Calculated properties

β-ZrF4(100) surface, reaction ZrH3* + F* → Zr vacancy + ZrH3F(g) at a top Zr atom (originally bonded to 6 F), surface unit cell of 1.54 nm² by RPBE//r²SCAN+rVV10 (remark: not checked against measurements) -> desorption energy of the etch product 1.25 eV